Calculated properties

1. Au3 cluster adsorbed on clean ZrN(100), lowest-energy structure lying parallel to the surface: r2SCAN+rVV10 shortest Au-Au distance within the cluster 2.85 Å, shortest distance to a surface Zr atom 2.73 Å, net Bader charge on the cluster -1.90 e, net Hirshfeld spin moment on the cluster 0.0 μB, adhesion energy against the free cluster frozen in this shape (positive if bound) 7.50 eV
2. Au5 cluster on Ir(111), lowest-energy 3D or upright configuration: r2SCAN+rVV10 shortest Au-Au distance within the cluster 2.73 Å, shortest distance to a surface Ir atom 2.69 Å, net Bader charge on the cluster -0.31 e, net Hirshfeld spin moment on the cluster 0.0 μB, adhesion energy against the free cluster frozen in this shape (positive if bound) 10.00 eV
3. a 6-atom Au cluster on hydroxylated α-Al2O3(0001), with 15.3 bridging OH per nm², lowest flat-lying form: r2SCAN+rVV10 (remark: the flat form isn't level) shortest Au-Au distance within the cluster 2.60 Å, shortest distance to a surface O atom 2.23 Å, net Bader charge on the cluster -0.08 e, net Hirshfeld spin moment on the cluster 0.0 μB, adhesion energy against the free cluster frozen in this shape (positive if bound) 2.07 eV
4. Au4 cluster adsorbed on clean TiN(100), lowest-energy structure lying parallel to the surface: r2SCAN+rVV10 shortest Au-Au distance within the cluster 2.59 Å, shortest distance to a surface Ti atom 2.66 Å, net Bader charge on the cluster -1.32 e, net Hirshfeld spin moment on the cluster 0.0 μB, adhesion energy against the free cluster frozen in this shape (positive if bound) 6.74 eV
5. a 2-atom Au cluster on bare TaC(100), lowest heaped or upright form: r2SCAN+rVV10 shortest Au-Au distance within the cluster 2.49 Å, shortest distance to a surface C atom 2.07 Å, net Bader charge on the cluster -0.46 e, net Hirshfeld spin moment on the cluster 0.0 μB, adhesion energy against the free cluster frozen in this shape (positive if bound) 2.91 eV
6. Au_2/Si(100)-p(2×2), clean, asymmetric dimers, lowest-energy structure lying parallel to the surface: r2SCAN+rVV10 (remark: may include a change of the surface itself) shortest Au-Au distance within the cluster 3.42 Å, shortest distance to a surface Si atom 2.42 Å, net Hirshfeld spin moment on the cluster 0.0 μB, adhesion energy against the free cluster frozen in this shape (positive if bound) 6.78 eV
7. Au6 cluster on Cu(111), lowest-energy structure lying parallel to the surface: r2SCAN+rVV10 shortest Au-Au distance within the cluster 2.79 Å, shortest distance to a surface Cu atom 2.51 Å, net Bader charge on the cluster -1.27 e, net Hirshfeld spin moment on the cluster 0.0 μB, adhesion energy against the free cluster frozen in this shape (positive if bound) 10.04 eV
8. 6-atom Au cluster on a free-standing MoS2 monolayer with 1/16 of the top-layer S atoms removed, lowest-energy structure lying parallel to the surface: r2SCAN+rVV10 (remark: the flat form isn't level) shortest Au-Au distance within the cluster 2.64 Å, shortest distance to a surface S atom 2.41 Å, net Bader charge on the cluster 0.08 e, net Hirshfeld spin moment on the cluster 0.0 μB, adhesion energy against the free cluster frozen in this shape (positive if bound) 2.79 eV
9. a 3-atom Au cluster on Ta(110), lowest flat-lying form: r2SCAN+rVV10 shortest Au-Au distance within the cluster 2.95 Å, shortest distance to a surface Ta atom 2.68 Å, net Bader charge on the cluster -2.07 e, net Hirshfeld spin moment on the cluster 0.0 μB, adhesion energy against the free cluster frozen in this shape (positive if bound) 11.31 eV
10. Au_2 on θ-TaN(0001) terminated by 1 ML NH at the next N sites, lowest-energy 3D or upright configuration: GGA-PBEsol (remark: an idealized termination) shortest Au-Au distance within the cluster 2.48 Å, shortest distance to a surface N atom 2.13 Å, net Bader charge on the cluster -0.23 e, net Hirshfeld spin moment on the cluster 0.0 μB, adhesion energy against the free cluster frozen in this shape (positive if bound) 1.22 eV
11. Au4 cluster adsorbed on clean MgO(100), lowest-energy 3D or upright configuration: r2SCAN+rVV10 shortest Au-Au distance within the cluster 2.51 Å, shortest distance to a surface O atom 2.10 Å, net Bader charge on the cluster -0.51 e, net Hirshfeld spin moment on the cluster 0.0 μB, adhesion energy against the free cluster frozen in this shape (positive if bound) 3.16 eV
12. adsorbed Au2 cluster on the basal plane of monolayer 1T-HfS2, lowest-energy 3D or upright configuration: r2SCAN+rVV10 shortest Au-Au distance within the cluster 2.48 Å, shortest distance to a surface S atom 2.32 Å, net Bader charge on the cluster -0.13 e, net Hirshfeld spin moment on the cluster 0.0 μB, adhesion energy against the free cluster frozen in this shape (positive if bound) 1.49 eV
13. Au_5/m-HfO2(-111) (clean surface), lowest-energy 3D or upright configuration: r2SCAN+rVV10 shortest Au-Au distance within the cluster 2.52 Å, shortest distance to a surface O atom 2.12 Å, net Bader charge on the cluster -0.21 e, net Hirshfeld spin moment on the cluster 0.9 μB, adhesion energy against the free cluster frozen in this shape (positive if bound) 4.61 eV
14. Au_2 on the (101) face of α-cristobalite SiO2, single silanol number 4.9 OH/nm², lowest-energy structure lying parallel to the surface: r2SCAN+rVV10 (remark: may include a change of the surface itself; the flat form isn't level) shortest Au-Au distance within the cluster 2.48 Å, shortest distance to a surface O atom 2.21 Å, net Bader charge on the cluster -0.03 e, net Hirshfeld spin moment on the cluster 0.0 μB, adhesion energy against the free cluster frozen in this shape (positive if bound) 1.21 eV
15. a 3-atom Au cluster on Mo(110), lowest flat-lying form: r2SCAN+rVV10 shortest Au-Au distance within the cluster 2.92 Å, shortest distance to a surface Mo atom 2.68 Å, net Bader charge on the cluster -1.54 e, net Hirshfeld spin moment on the cluster 0.0 μB, adhesion energy against the free cluster frozen in this shape (positive if bound) 9.35 eV
16. a 6-atom Au cluster on bare GaN(10-10), lowest flat-lying form: r2SCAN+rVV10 shortest Au-Au distance within the cluster 2.61 Å, shortest distance to a surface N atom 2.16 Å, net Bader charge on the cluster -0.39 e, net Hirshfeld spin moment on the cluster 0.0 μB, adhesion energy against the free cluster frozen in this shape (positive if bound) 8.43 eV
17. Au5 cluster on Ti(0001), lowest-energy structure lying parallel to the surface: GGA-PBEsol (remark: the program warned about an electronic state; the slab's magnetism may be an artefact) shortest Au-Au distance within the cluster 2.90 Å, shortest distance to a surface Ti atom 2.57 Å, net Hirshfeld spin moment on the cluster 0.0 μB, adhesion energy against the free cluster frozen in this shape (positive if bound) 17.64 eV
18. Au6 cluster on Ag(111), lowest-energy structure lying parallel to the surface: r2SCAN+rVV10 shortest Au-Au distance within the cluster 2.75 Å, shortest distance to a surface Ag atom 2.72 Å, net Bader charge on the cluster -1.01 e, net Hirshfeld spin moment on the cluster 0.0 μB, adhesion energy against the free cluster frozen in this shape (positive if bound) 8.13 eV
19. Au_5 on graphene, lowest-energy 3D or upright configuration: r2SCAN+rVV10 shortest Au-Au distance within the cluster 2.59 Å, shortest distance to a surface C atom 2.27 Å, net Bader charge on the cluster 0.08 e, net Hirshfeld spin moment on the cluster 0.6 μB, adhesion energy against the free cluster frozen in this shape (positive if bound) 1.53 eV
20. Au2 cluster on Al(111), lowest-energy structure lying parallel to the surface: r2SCAN+rVV10 shortest Au-Au distance within the cluster 2.81 Å, shortest distance to a surface Al atom 2.49 Å, net Hirshfeld spin moment on the cluster 0.0 μB, adhesion energy against the free cluster frozen in this shape (positive if bound) 5.56 eV
21. adsorbed gold cluster of 3 atoms on the clean W-terminated WC(0001) surface, lowest-energy structure lying parallel to the surface: r2SCAN+rVV10 shortest Au-Au distance within the cluster 2.90 Å, shortest distance to a surface W atom 2.66 Å, net Bader charge on the cluster -1.56 e, net Hirshfeld spin moment on the cluster 0.0 μB, adhesion energy against the free cluster frozen in this shape (positive if bound) 9.04 eV